First-principles data

| Formula | System | Functional | Remark | Result |
|---|---|---|---|---|
| bare Ru(0001) | tetrakis(tert-butoxo)hafnium adsorbed on a full inhibitor layer of ethanol (bound by EtOH → C2H5O* + ½ H2; 5.7 per nm²), 1.57 nm² cell, gas at 10 Pa | transition-state theory on rev-vdW-DF2//r2SCAN+rVV10 | not checked against measurements; with estimated vibrations | log10 of the equilibrium fractional coverage by the intact molecule, ignoring reactions (250 °C) -10.9 |
| a-InGaZnO4 | O atom (bonded to 1 In, 1 Ga and 1 Zn; 3.99 Å from the defect) at an O vacancy (charge 0; the missing O was bonded to 2 Ga and 1 Zn; nearest metals In at 2.1 Å, Zn at 2.1 Å, Ga at 2.2 Å, Ga at 2.9 Å and In at 3.2 Å) | DFT (r2SCAN) | such values missed their lab check; a learned potential made the glass | quadrupole coupling C_Q of ¹⁷O 4.72 MHz; field-gradient asymmetry η 0.80 |
| α-cristobalite SiO2(101) with 4.9 single silanols per nm² | etch step (*CH2)(*O)2SiF + CH3F(g) → (*O)2SiF2 + *CH2(CH3) (CH3F breaking the Si-C back bond; CH2 in place of one of the site's O neighbours), 1.63 nm² cell | ωB97M-V//r2SCAN+rVV10 | r2SCAN+rVV10 missed its lab check on barriers; the product probably lies well above its usual form | reverse barrier 4.15 eV |
| amorphous HfO2 with 6.7 OH per nm² | C atom (bonded to 2 H and 2 C; one of 2 alike) of intact adsorbed BuNH2, coverage 0.84 per nm² | HSE06 ΔSCF on r2SCAN+rVV10 geometries | not checked against measurements; one small patch, and a learned potential made the glass | core-level C 1s binding-energy shift (relative to C bonded to 2 H and 2 C in gaseous BuNH2, 1.52 and 1.53 Å from its heavy neighbours) -0.74 eV |